DFT results

Ba2Mg in I4/mmm, on the lattice of Ba2Al by PBEsol -> lowest optical phonon at the zone centre (negative if imaginary) 67.99 cm⁻¹, resistivity from phonons at 300 K (in the basal plane) 63.96 μΩ cm, resistivity from phonons at 300 K (along c) 145.9 μΩ cm, electron-phonon coupling constant λ 0.796, electrons' mean free path at 300 K 2.235 nm
CoSi2Zr2 in C2/m, -0.8% uniaxial strain along [010] by PET-MAD-S 1.6 (machine-learned potential) -> lowest optical phonon at the zone centre (negative if imaginary) 121.0 cm⁻¹
Co3Mn4Pt in Im-3m by PET-OMat-S (machine-learned potential) -> lowest optical phonon at the zone centre (negative if imaginary) 117.0 cm⁻¹
HgMg3Se3Te in P3m1, +2.4% biaxial strain in the (11-20) plane by PBEsol -> lowest optical phonon at the zone centre (negative if imaginary) 23.18 cm⁻¹
TiFeCoIn in F-43m by vdW-DF2 -> lowest optical phonon at the zone centre (negative if imaginary) 201.4 cm⁻¹
Be3CdS3Se in Pmm2 by PBEsol -> lowest optical phonon at the zone centre (negative if imaginary) 65.34 cm⁻¹, mean electronic relative permittivity 5.920, long-wavelength refractive index (mean over directions) 2.433
ramsdellite-type O2Ti, at 20 GPa by PET-OMAD-S (machine-learned potential) -> lowest optical phonon at the zone centre (negative if imaginary) 144.1 cm⁻¹
Nb2O6Sn in C2/c, -4.5% biaxial strain in the (001) plane by r2SCAN -> lowest optical phonon at the zone centre (negative if imaginary) 54.52 cm⁻¹, mean electronic relative permittivity 6.468, long-wavelength refractive index (mean over directions) 2.543
cubic Mn2RuSn in F-43m by PBEsol (remark: doubtful) -> lowest optical phonon at the zone centre (negative if imaginary) 204.6 cm⁻¹
PN2F5 in P1 by r²SCAN+D3(BJ) -> lowest optical phonon at the zone centre (negative if imaginary) 34.40 cm⁻¹
BiO4Y in I41/amd by PBEsol -> lowest optical phonon at the zone centre (negative if imaginary) -40.36 cm⁻¹
CaPb3Se4 in Cmmm by r2SCAN -> lowest optical phonon at the zone centre (negative if imaginary) 37.85 cm⁻¹
TiTa4 in R-3m by EAM (force field) -> lowest optical phonon at the zone centre (negative if imaginary) 106.7 cm⁻¹
Cr4Pd in Fmmm by PET-OMat-S (machine-learned potential) -> lowest optical phonon at the zone centre (negative if imaginary) -95.59 cm⁻¹
Ga3In3P4Sb2 in P3m1 by r2SCAN -> lowest optical phonon at the zone centre (negative if imaginary) 27.84 cm⁻¹
PbSn in R-3m, -1% uniaxial strain along [1-100] by r2SCAN -> lowest optical phonon at the zone centre (negative if imaginary) 20.42 cm⁻¹
In3P2 in R-3m, on the lattice of In3As2 by PBEsol -> lowest optical phonon at the zone centre (negative if imaginary) 54.28 cm⁻¹
AlGa2PSb2 in P3m1, +2% biaxial strain in the (10-10) plane by PBEsol -> lowest optical phonon at the zone centre (negative if imaginary) 44.07 cm⁻¹
Sr2Sc3InO8 in Cm, +2.25% biaxial strain in the (100) plane, other dimensions held by HSE06 -> lowest optical phonon at the zone centre (negative if imaginary) 67.30 cm⁻¹
CuTi4Zr in P4/mmm by SevenNet-l3i5 (machine-learned potential) (remark: doubtful: it relaxed to a cell whose proportions differ from the given one's by over 8%) -> lowest optical phonon at the zone centre (negative if imaginary) 62.76 cm⁻¹
CTi3 in R-3c, on the lattice of Ti3O by GFN1-xTB (tight binding) -> lowest optical phonon at the zone centre (negative if imaginary) 170.1 cm⁻¹
Al6AsPS4 in C2/m, on the lattice of Sc6AsPS4 by r2SCAN -> lowest optical phonon at the zone centre (negative if imaginary) -59.06 cm⁻¹
Al4As3BSb2 in R3m by PBEsol -> lowest optical phonon at the zone centre (negative if imaginary) 37.60 cm⁻¹
GePb3S4 in Amm2 by r2SCAN -> lowest optical phonon at the zone centre (negative if imaginary) -122.7 cm⁻¹, mean electronic relative permittivity 12.67, long-wavelength refractive index (mean over directions) 3.559
Ge3Si3Sn2 in Pm by SevenNet-0 (machine-learned potential) -> lowest optical phonon at the zone centre (negative if imaginary) 51.74 cm⁻¹
As5Ga4In in R3m by PET-OMat-S (machine-learned potential) -> lowest optical phonon at the zone centre (negative if imaginary) 35.39 cm⁻¹
GeSc2Se6Si in R3, -4.5% biaxial strain in the (0001) plane, other dimensions held by rVV10 -> lowest optical phonon at the zone centre (negative if imaginary) 85.16 cm⁻¹
CaO6PbTi2 in Pmm2 by MACE-MPA-0 (machine-learned potential) -> lowest optical phonon at the zone centre (negative if imaginary) 76.83 cm⁻¹
Rh2CuGe in P4/mmm by r2SCAN -> lowest optical phonon at the zone centre (negative if imaginary) 82.56 cm⁻¹
HfZrRu2Bi2 in P-4m2 by PET-OMAD-S (machine-learned potential) -> lowest optical phonon at the zone centre (negative if imaginary) 67.46 cm⁻¹
GaN4Sc2Y in Pm by SevenNet-0 (machine-learned potential) -> lowest optical phonon at the zone centre (negative if imaginary) 89.18 cm⁻¹
BaINSr in P-3m1 by vdW-DF-cx -> lowest optical phonon at the zone centre (negative if imaginary) 38.45 cm⁻¹